crystal, case, method, remark, bond dissociation energy at 0 K [eV]
gas-phase dissociation MnMe(CO)2 → Mn(CO)2 + CH3, -, CCSD(T)//ωB97X-D3(BJ), not checked against measurements; spin-contaminated, 2.23
the gas-phase dissociation C3H6 → C2H3 + CH3, parent molecule: propene, ωB97M-V//ωB97X-D3(BJ), not checked against measurements, 4.33
gas-phase dissociation Hmmp → (CH3)2COH + CH2OMe, parent molecule: 1-methoxy-2-methyl-2-propanol, ωB97M-V//ωB97X-D3(BJ), not checked against measurements, 3.52
gas-phase dissociation ZrMe4 → ZrMe3 + CH3, -, ωB97M-V//ωB97X-D3(BJ), not checked against measurements, 3.23
gas-phase dissociation SeH(NHMe) → SeH + NHMe, -, ωB97M-V//ωB97X-D3(BJ), not checked against measurements, 2.15
the gas-phase dissociation SiF2(NMe2) → SiF2 + NMe2, -, CCSD(T)//ωB97X-D3(BJ), not checked against measurements, 2.06
gas-phase C2F3Cl fragmenting into C2F3 and atomic chlorine, parent molecule: chlorotrifluoroethylene, ωB97M-V//ωB97X-D3(BJ), not checked against measurements, 4.22
gas-phase dissociation Zn(iPr) → Zn + iPr, -, r2SCAN-D4//ωB97X-D3(BJ), not checked against measurements, 0.33